{"formula": "zinc silicon nitride (ZnSiN2)", "sg": "R3m, No. 160", "case": "neutral Zn-site vacancy, periodic cell with 28 atoms", "xc": "PBE+D4+U", "remark": "doubtful", "total spin moment per cell [Bohr magnetons]": 2}
{"formula": "ordered W0.5Mo0.5SSe", "sg": "P-6m2, No. 187", "case": "Fe atom occupying a Mo lattice site, site fraction 1/4", "xc": "PBE", "total spin moment per cell [Bohr magnetons]": 2.063, "largest on-site spin moment [Bohr magnetons]": 2.024}
{"formula": "MgCdSn2O6", "sg": "R3", "case": "neutral Mg vacancy, 40-atom cell", "xc": "PBE+D3", "total spin moment per cell [Bohr magnetons]": 2, "largest on-site spin moment [Bohr magnetons]": 0.169}
{"formula": "ordered Li0.5Na0.5AgO", "sg": "C2/c, No. 15", "case": "Co atom occupying a Li lattice site, site fraction 1/4", "xc": "RPBE", "remark": "doubtful: the moment doesn't fit the electron count, so bands are partly filled on this k-mesh", "total spin moment per cell [Bohr magnetons]": 2.967, "largest on-site spin moment [Bohr magnetons]": 2.429}
{"formula": "ordered In0.5Al0.5P0.5As0.5", "sg": "P3m1, No. 156", "case": "neutral In-site vacancy, periodic cell with 36 atoms", "xc": "optB86b-vdW", "remark": "doubtful", "total spin moment per cell [Bohr magnetons]": 0.496, "largest on-site spin moment [Bohr magnetons]": 0.088}
{"formula": "D019 trititanium aluminide", "case": "Mn atom occupying a Ti lattice site, site fraction 1/18", "xc": "PBEsol", "remark": "doubtful: the moment doesn't fit the electron count, so bands are partly filled on this k-mesh", "total spin moment per cell [Bohr magnetons]": 1.973, "largest on-site spin moment [Bohr magnetons]": 2.138}
{"formula": "Rb2MnS2", "sg": "Ibam, No. 72", "case": "Ba atom occupying a Rb lattice site, 25% Ba substitution", "xc": "LDA+U", "total spin moment per cell [Bohr magnetons]": 9.036, "largest on-site spin moment [Bohr magnetons]": 4.163}
{"formula": "GeSi5N8", "sg": "Pm", "case": "neutral Si vacancy (site 1 of 5), 28-atom cell", "xc": "PBE", "remark": "doubtful: the moment doesn't fit the electron count, so bands are partly filled on this k-mesh", "total spin moment per cell [Bohr magnetons]": 2.864, "largest on-site spin moment [Bohr magnetons]": 0.563}
{"formula": "manganese titanate-I", "case": "In atom occupying a Ti lattice site, site fraction 1/8", "xc": "PBE", "total spin moment per cell [Bohr magnetons]": 1, "largest on-site spin moment [Bohr magnetons]": 4.315}
{"formula": "sodium niobate (NaNbO3)", "sg": "R3c, No. 161", "case": "N atom occupying an O lattice site, site fraction 1/18", "xc": "PBE", "total spin moment per cell [Bohr magnetons]": 1}
{"formula": "Ga2TeSe", "sg": "P-6m2", "case": "Bi substituting for Te, 1 in 8", "xc": "LDA", "remark": "doubtful", "total spin moment per cell [Bohr magnetons]": 0.363, "largest on-site spin moment [Bohr magnetons]": 0.128}
{"formula": "corundum-type indium oxide", "sg": "R-3c, No. 167", "case": "Cd atom occupying an In lattice site, site fraction 1/12", "xc": "PBEsol", "total spin moment per cell [Bohr magnetons]": 1, "largest on-site spin moment [Bohr magnetons]": 0.097}
{"formula": "ordered Hf0.5Ti0.5SiO4", "sg": "Cmmm, No. 65", "case": "neutral F interstitial defect, periodic cell with 24 atoms", "xc": "PBE", "total spin moment per cell [Bohr magnetons]": 1, "largest on-site spin moment [Bohr magnetons]": 0.322}
{"formula": "ordered Hf0.5Zr0.5O2", "sg": "P-4m2, No. 115", "case": "F atom occupying an O lattice site (next to 2 Zr), 25% F substitution", "xc": "WC", "remark": "doubtful", "total spin moment per cell [Bohr magnetons]": 0.102, "largest on-site spin moment [Bohr magnetons]": 0.051}
{"formula": "Ge3TiO8", "sg": "C2/m", "case": "Bi substituting for Ge (site 1 of 2), 11.1% Bi", "xc": "BLYP", "remark": "doubtful", "total spin moment per cell [Bohr magnetons]": 0.333, "largest on-site spin moment [Bohr magnetons]": 0.063}
{"formula": "ordered W0.5Mo0.5O3", "sg": "P4/n, No. 85", "case": "N atom occupying an O lattice site (next to 1 Mo), 8.33% N substitution", "xc": "PBEsol", "total spin moment per cell [Bohr magnetons]": 0.997, "largest on-site spin moment [Bohr magnetons]": 0.308}
{"formula": "Zn5S3Se2", "sg": "Cm", "case": "neutral Zn vacancy (site 4 of 5), 30-atom cell", "xc": "PBEsol", "remark": "doubtful", "total spin moment per cell [Bohr magnetons]": 0.306, "largest on-site spin moment [Bohr magnetons]": 0.037}
{"formula": "antimony trisulfide (Sb2S3)", "case": "I atom occupying a S lattice site (6-fold site) in a sheet, 16.7% I-doped, at an in-plane biaxial strain of -0.5%", "xc": "rSCAN", "remark": "doubtful: the moment doesn't fit the electron count, so bands are partly filled on this k-mesh", "total spin moment per cell [Bohr magnetons]": 0.500, "largest on-site spin moment [Bohr magnetons]": 0.136}
{"formula": "stishovite (silica)", "sg": "P4_2/mnm, No. 136", "case": "F atom occupying an O lattice site, 12.5% F substitution", "xc": "WC", "remark": "doubtful: the moment doesn't fit the electron count, so bands are partly filled on this k-mesh", "total spin moment per cell [Bohr magnetons]": 0.589, "largest on-site spin moment [Bohr magnetons]": 0.221}
{"formula": "Cs2LiCl3", "sg": "P21/m", "case": "Te substituting for Cl (7-fold site), 1 in 12", "xc": "LDA", "total spin moment per cell [Bohr magnetons]": 1, "largest on-site spin moment [Bohr magnetons]": 0.348}
{"formula": "germanium carbide (GeC)", "sg": "Cm, No. 8", "case": "Sb atom occupying a Ge lattice site (site 5 of 5), site fraction 1/15", "xc": "AM05", "remark": "doubtful", "total spin moment per cell [Bohr magnetons]": 0.003, "largest on-site spin moment [Bohr magnetons]": 0.000}
{"formula": "HP3-silicon disulfide", "case": "As atom occupying a S lattice site, 6.25% As substitution", "xc": "LDA", "total spin moment per cell [Bohr magnetons]": 1, "largest on-site spin moment [Bohr magnetons]": 0.783}
{"formula": "copper indium oxide (CuInO2)", "sg": "P6_3/mmc, No. 194", "case": "N atom occupying an O lattice site, 6.25% N substitution", "xc": "HSE06", "remark": "doubtful", "total spin moment per cell [Bohr magnetons]": 1}
{"formula": "ordered In0.5Ga0.5AlO3", "sg": "Cm, No. 8", "case": "Co atom occupying an Al lattice site (6-fold site), site fraction 1/6", "xc": "PBEsol", "remark": "doubtful", "total spin moment per cell [Bohr magnetons]": 3.999, "largest on-site spin moment [Bohr magnetons]": 2.909}
{"formula": "BeZnO2", "sg": "P3m1, No. 156", "case": "Li atom occupying a Be lattice site, site fraction 1/9", "xc": "LDA+U", "remark": "doubtful", "total spin moment per cell [Bohr magnetons]": 0.315, "largest on-site spin moment [Bohr magnetons]": 0.053}
{"formula": "ordered Al0.75Ga0.25P", "sg": "P-43m, No. 215", "case": "neutral Ga-site vacancy, periodic cell with 32 atoms", "xc": "PBE", "remark": "doubtful: the moment doesn't fit the electron count, so bands are partly filled on this k-mesh", "total spin moment per cell [Bohr magnetons]": 1.889, "largest on-site spin moment [Bohr magnetons]": 0.170}
{"formula": "MgCo4O8", "sg": "R3m, No. 160", "case": "neutral Co-site vacancy (4-fold site), periodic cell with 26 atoms", "xc": "LAK", "total spin moment per cell [Bohr magnetons]": 11, "largest on-site spin moment [Bohr magnetons]": 2.997}
{"formula": "ordered Ga0.5Al1.5O3", "sg": "R3, No. 146", "case": "Sn atom occupying a Ga lattice site, site fraction 1/4", "xc": "AM05", "total spin moment per cell [Bohr magnetons]": 0.926, "largest on-site spin moment [Bohr magnetons]": 0.338}
{"formula": "ordered Mg2Sn0.5Si0.5O4", "sg": "P2/m, No. 10", "case": "neutral Mg-site vacancy (5-fold site), periodic cell with 28 atoms", "xc": "SCAN", "total spin moment per cell [Bohr magnetons]": 2, "largest on-site spin moment [Bohr magnetons]": 0.461}
{"formula": "ordered Ge0.75Si0.25O2", "sg": "C2, No. 5", "case": "neutral Ge-site vacancy (site 2 of 2), periodic cell with 24 atoms", "xc": "PBE+D3", "total spin moment per cell [Bohr magnetons]": 4, "largest on-site spin moment [Bohr magnetons]": 0.944}
{"formula": "cesium platinum iodide (Cs2PtI6)", "sg": "Fm-3m, No. 225", "case": "Te atom occupying an I lattice site, 16.7% Te substitution", "xc": "r2SCAN", "total spin moment per cell [Bohr magnetons]": 1, "largest on-site spin moment [Bohr magnetons]": 0.365}
{"formula": "gallium arsenide (GaAs)", "case": "neutral As-site vacancy, periodic cell with 32 atoms", "xc": "PBEsol", "remark": "doubtful", "total spin moment per cell [Bohr magnetons]": 0.333, "largest on-site spin moment [Bohr magnetons]": 0.035}